First-principles data

When MnIrGe2 [P6/mmm] is calculated with PBEsol, the net magnetic moment is 0.43 μB per atom.
When a nanosheet of 1T-vanadium(IV) telluride [P-3m1] (3-layer slab) is calculated with PBE+D3(BJ), the net magnetic moment is 0.23 μB per atom.
We ran PBE on a (101)-cut slab of Ni2TlS2 (thickness ~7 Å, O replacing the outermost S atoms) and found that its net magnetic moment is 0.40 μB per atom.
When the (100) Co3Cu surface [I4/mmm] (3.5 Å thick film) is calculated with PBEsol, the net magnetic moment is 1.29 μB per atom.
When Cd3CoS4 [Amm2] is calculated with RPBE, the net magnetic moment is 0.38 μB per atom.
We ran LDA on CdNi2Br6 [C2/m] and found that its net magnetic moment is 0.44 μB per atom.
We ran PBEsol on CeAgCuGe2 [I-4m2] and found that its net magnetic moment is 0.15 μB per atom.
We ran LDA on a nanosheet of Cd2FeCoBr8 and found that its net magnetic moment is 0.58 μB per atom.
We ran PW91 on Cr4MnVO8 [F-43m] (remark: not the ground state) and found that its net magnetic moment is 1.33 μB per atom.
When the (10-10) surface of L11 NiCu [R-3m] (5.7 Å film) is calculated with PBEsol (remark: doubtful), the net magnetic moment is 0.22 μB per atom.
We ran PBE on B2 CoTi [Pm-3m] and found that its net magnetic moment is 0.43 μB per atom.
We ran LDA on the (110) surface of B2 FeCo [Pm-3m] (4.0 Å film) and found that its net magnetic moment is 2.27 μB per atom.
When a (101) slab of manganese distannide (MnSn2) [I4/mcm] (6.2 Å thick film) is calculated with LDA, the net magnetic moment is 0.73 μB per atom.
We ran PBE on the (11-20) CoCu surface [P-6m2] (7.4 Å thick film) and found that its net magnetic moment is 0.84 μB per atom.
When Pb2RuTaO6 [P4/mmm] is calculated with BLYP, the net magnetic moment is 0.09 μB per atom.
We ran HSEsol on wurtz-stannite Cu2MnSiS4 and found that its net magnetic moment is 0.62 μB per atom.
We ran LDA on the (110) VFeCoAl surface [F-43m] (5.9 Å thick film) and found that its net magnetic moment is 0.00 μB per atom.
We ran PBEsol on bismuth manganese trioxide (BiMnO3) [R3c] and found that its net magnetic moment is 0.80 μB per atom. Experiment gives BiMnO3 (phase not stated) a saturation moment per atom of 0.72 μB (polycrystal, bulk).
We ran r2SCAN on Co3Ag [I4/mmm] and found that its net magnetic moment is 1.44 μB per atom.
When the (11-20) Ti2Co3Al3 surface [R3m] (6.9 Å thick film) is calculated with PBEsol, the net magnetic moment is 0.52 μB per atom.
We ran AM05 on a nanosheet of Re2CrMoO12 and found that its net magnetic moment is 0.04 μB per atom.
When the (100) surface of Fe3Co2Ni [Cmmm] (5.8 Å film) is calculated with PBE, the net magnetic moment is 2.12 μB per atom.
We ran PBEsol on the (001) beta-iron monoboride surface (5.9 Å thick film) and found that its net magnetic moment is 0.87 μB per atom.
When the (100) perovskite calcium ruthenium trioxide surface (11.1 Å thick film) is calculated with r2SCAN, the net magnetic moment is 0.40 μB per atom.
We ran PBE on the (10-10) surface of dhcp Co [P63/mmc] (4.3 Å film) and found that its net magnetic moment is 1.75 μB per atom.
We ran PBE on the (0001) χ-WCo3 surface (4.0 Å thick film) and found that its net magnetic moment is 0.48 μB per atom.
When FePtPd [P1] is calculated with PBE, the net magnetic moment is 1.26 μB per atom.
We ran PBE on RuFe2Ni [P4/mmm] and found that its net magnetic moment is 1.68 μB per atom.
When Ni2PdAu [Pmm2] is calculated with PBE, the net magnetic moment is 0.36 μB per atom.
When the (0001) hexagonal close-packed nickel surface (16.3 Å thick film) is calculated with PBE, the net magnetic moment is 0.63 μB per atom.
We ran PBE on a (10-10)-cut slab of iron monosilicide (FeSi) (thickness ~7 Å, Ge replacing the outermost Si atoms) and found that its net magnetic moment is 0.57 μB per atom.
When the (100) surface of YMnAl [P4/nmm] (6.3 Å film) is calculated with r2SCAN, the net magnetic moment is 0.89 μB per atom.